First-principles data

| formula | space group | experiment | functional | E_f [eV atom⁻¹] |
|---|---|---|---|---|
| K₃Li₂Ti₂F₁₁ | Pmma, No. 51 | - | r2SCAN+U | -3.38 |
| Hf₃MoAs₆ | P-31m, No. 162 | - | r2SCAN+rVV10 | -0.57 |
| Y3BO3N2 | Pmmm | - | r2SCAN meta-GGA | -2.67 |
| PaNi | Cmcm | - | r2SCAN meta-GGA | -0.32 |
| LiBrF4 | P4/nmm | - | r2SCAN meta-GGA | -1.65 |
| Pd₃Hg₅Te | Ima2, No. 46 | - | r2SCAN+rVV10 | -0.20 |
| CaPd5 | P6/mmm | - | r2SCAN meta-GGA | -0.37 |
| GaSbSe | Pm, No. 6 | - | r2SCAN meta-GGA | -0.42 |
| SrMnO₂(SO₄) | P-1, No. 2 | - | r2SCAN+U | -2.21 |
| ScSn₃Bi₅ | P4/nmm, No. 129 | - | r2SCAN+rVV10 | -0.09 |
| Nb₅Co₄Ge | C2/m, No. 12 | - | r2SCAN meta-GGA | -0.18 |
| GeS3 | C2 | - | r2SCAN+rVV10 | -0.28 |
| Ba₂O(O₂) | C2/m, No. 12 | - | r2SCAN meta-GGA | -2.35 |
| CuTiO₂(TeO₃) | Pna2₁, No. 33 | - | r2SCAN+rVV10 | -1.85 |
| Co₂Au₂O₅ | C2/m, No. 12 | - | r2SCAN+U | -0.74 |
| TaRu₂₇Si₂₆ | Pm-3m, No. 221 | - | r2SCAN meta-GGA | -0.64 |
| Hf₃IrC₂ | P6₃/mmc, No. 194 | - | r2SCAN meta-GGA | -0.91 |
| Cu2HgSe2 | P21/c | - | r2SCAN+rVV10 | -0.16 |
| Co2PtCu2 | P4/mmm | - | r2SCAN meta-GGA | -0.08 |
| K2MnH4 | Pnma | - | r2SCAN meta-GGA | -0.22 |
| LaMnF6 | P-1 | - | r2SCAN+U | -3.62 |
| BiCrBPTe₆ | R-3, No. 148 | - | r2SCAN+rVV10 | -0.18 |
| NiCoMoS₄ | I-42d, No. 122 | - | r2SCAN+rVV10 | -0.68 |
| Ba₃Al₂N₄ | Pnma, No. 62 | - | r2SCAN meta-GGA | -1.12 |
| InRuO₃ | R32, No. 155 | - | r2SCAN meta-GGA | -1.29 |
| Sr2MoOS3 | P1 | - | r2SCAN meta-GGA | -1.98 |
| Au3AlO4 | P-1 | - | r2SCAN meta-GGA | -1.03 |
| ErMnO3 | R3 | - | r2SCAN+U | -3.01 |
| rock-salt VC | Fm-3m | formation enthalpy = -105.1 kJ/mol (B1, 298 K) | r2SCAN meta-GGA | -0.53 |
| LuCo3Cr4O12 | Im-3 | - | r2SCAN meta-GGA | -2.12 |
| B₂₄C₃O₂ | Cm, No. 8 | - | r2SCAN+rVV10 | -0.43 |
| Sr₄O₃ | R-3m, No. 166 | - | r2SCAN meta-GGA | -2.45 |